Calculated properties

Formula & Symmetry & Functional & Result \\
\hline
ScAlO3 & P63cm & r2SCAN meta-GGA & E_form -3.57 eV per atom \\
KNa₂Cu₃Sb₂ & R-3m, no. 166 & r2SCAN+rVV10 & atomic volume 23.3 Å³/atom \\